optPBE-vdW gives Mn<sub>4</sub>C<sub>3</sub>O [Cmmm] (remark: doubtful: it includes the strain energy of another functional's geometry) a formation energy per atom of -0.23 eV per atom.

r2SCAN gives BiAgSr<sub>2</sub> [P4/mmm] (P4/mmm configuration 2 prior to optimization) a formation energy per atom of -0.67 eV per atom.

r2SCAN gives Sn<sub>4</sub>Y<sub>6</sub>CdMg [P4/mmm] a formation energy per atom of -0.56 eV per atom.

SevenNet-0 (machine-learned potential) predicts that Ta<sub>2</sub>Y<sub>4</sub>O<sub>11</sub> [P-1] has a formation energy per atom of -3.36 eV per atom.

SevenNet-0 (machine-learned potential) predicts that LaInTeSe [R3m] has a formation energy per atom of -1.26 eV per atom.

PBEsol gives Al<sub>2</sub>CuPt<sub>3</sub> [P3m1] a formation energy per atom of -0.50 eV per atom.

r2SCAN gives Nb<sub>3</sub>SiC [Cmcm] a formation energy per atom of -0.74 eV per atom.

MACE-MPA-0 (machine-learned potential) predicts that Tl<sub>2</sub>Ba<sub>2</sub>O<sub>5</sub> [Ima2] has a formation energy per atom of -1.72 eV per atom.

SevenNet-l3i5 (machine-learned potential) predicts that K<sub>2</sub>SeF<sub>2</sub>Cl<sub>4</sub> [I4/mmm] has a formation energy per atom of -1.50 eV per atom.

optPBE-vdW gives ordered Ga<sub>0.625</sub>Al<sub>0.375</sub>N [Amm2] (remark: doubtful: it includes the strain energy of another functional's geometry) a formation energy per atom of -0.93 eV per atom.

HSE06 gives NiPt3Se4 [Fmmm] (remark: doubtful: it includes the strain energy of another functional's geometry) a formation energy per atom of -0.51 eV per atom.

PET-OMAD-S (machine-learned potential) gives ordered In<sub>0.375</sub>Ga<sub>0.625</sub>As [R3m] (R3m-ordered, unlike-pair fraction 38%) a formation energy per atom of -0.24 eV per atom.

PBEsol predicts that Pt<sub>2</sub>CaSrO<sub>6</sub> [C2/m] has a formation energy per atom of -1.64 eV per atom.

HSE06+D3(BJ) gives NbReSe4 [Pm] a formation energy per atom of -0.81 eV per atom.

r²SCAN+D3(BJ) predicts that Ga<sub>2</sub>InAg<sub>3</sub>Se<sub>6</sub> [I-4] (remark: doubtful: it includes the strain energy of another functional's geometry) has a formation energy per atom of -0.51 eV per atom.

HSE06 predicts that TaWV2C4 [C2/m] has a formation energy per atom of -0.39 eV per atom.

r2SCAN predicts that Sr2CdPd4Sb3 [P-4m2] has a formation energy per atom of -0.82 eV per atom.

PET-OMAD-S+D3(BJ) (machine-learned potential) gives Zn<sub>2</sub>Cd<sub>3</sub>MgSe<sub>6</sub> [P3m1] a formation energy per atom of -0.61 eV per atom.

HSE06 predicts that Sn<sub>7</sub>S<sub>5</sub>Se<sub>2</sub> [R-3m] (remark: doubtful: it includes the strain energy of another functional's geometry) has a formation energy per atom of -0.34 eV per atom.

r2SCAN gives In7AlP8 [Amm2] a formation energy per atom of -0.42 eV per atom.

r2SCAN predicts that Ga<sub>6</sub>InN<sub>4</sub>As<sub>3</sub> [R3m] has a formation energy per atom of -0.17 eV per atom.

SCAN gives Mn2W7 [P-3m1] (remark: doubtful: it includes the strain energy of another functional's geometry) a formation energy per atom of 0.16 eV per atom.

HSE06 gives GaVMoC [P-3m1] (remark: doubtful: it includes the strain energy of another functional's geometry) a formation energy per atom of -0.38 eV per atom.

PET-OMAD-S (machine-learned potential) gives Al<sub>2</sub>PtTa<sub>4</sub>Nb [Pm] a formation energy per atom of -0.28 eV per atom.

r2SCAN gives PdNi<sub>2</sub>PtLa<sub>4</sub> [Pmm2] a formation energy per atom of -0.65 eV per atom.

GAM gives Cd<sub>2</sub>Zn<sub>2</sub>S<sub>2</sub>SeTe [Aem2] a formation energy per atom of -0.49 eV per atom.

rVV10 gives C<sub>16</sub>H<sub>22</sub>Br<sub>6</sub>F<sub>2</sub>Sb<sub>2</sub>Sn [P-1] a formation energy per atom of -0.27 eV per atom.

r2SCAN gives Mo<sub>4</sub>W<sub>2</sub>Ta<sub>3</sub> [P-3m1] a formation energy per atom of -0.14 eV per atom.

BLYP predicts that Bi<sub>2</sub>PtLa<sub>2</sub> [P6<sub>3</sub>/mmc] (remark: doubtful: it includes the strain energy of another functional's geometry) has a formation energy per atom of -0.93 eV per atom.

HSE06 predicts that AlMnNi2C [P4/mmm] has a formation energy per atom of -0.09 eV per atom.

r2SCAN predicts that IrLu<sub>3</sub>O<sub>6</sub> [R-3] has a formation energy per atom of -3.07 eV per atom.

LDA gives Ta<sub>2</sub>Lu<sub>3</sub>Y<sub>3</sub>O<sub>14</sub> [C2] (remark: doubtful: it includes the strain energy of another functional's geometry) a formation energy per atom of -3.75 eV per atom.